Simulation summary

GGA-PBEsol predicts that HgZrS3 (space group R-3c) has an elastic Debye temperature of 255.9 K.
GGA-PBE predicts that a neutral O vacancy in PbGeO3 (space group R-3c) (40-atom cell, from the pure elements) (remark: doubtful: it includes the strain energy of another functional's geometry) has a formation energy of 2.84 eV.
RPBE predicts that the (110) facet of TaNb (space group Pm-3m) (9.3 Å thin film) has a density of states within about 0.2 eV of the Fermi level of 1.246 states/eV per atom.
HSE predicts that the (11-20) facet of Hg3SSeTe (space group P3m1) (4.5 Å thin film) has a calculated band gap of 1.94 eV.
PET-MAD-S 1.6 (machine-learned potential) gives the (110) facet of fcc Pd (8.4 Å thin film) a surface energy of 1.86 J/m². In the lab, Pd (fcc, Fm-3m) shows a mean surface energy of 2.1 J/m².
GGA-PBEsol gives cadmium incorporated on the aluminum sublattice in LuAlO3 (space group R3c) (12.5% Cd-doped) a net spin moment of the cell of 0.999 μB and a largest spin moment on one atom of 0.094 μB.
GGA-PBEsol gives the (010) facet of Si2GeN4 (space group P21/m) (4.5 Å thin film) an ionization potential of 6.11 eV.
revPBE gives the (11-20) facet of RuIr (space group R-3m) (6.8 Å thin film) (remark: doubtful: it includes the strain energy of another functional's geometry) a surface energy of 2.74 J/m².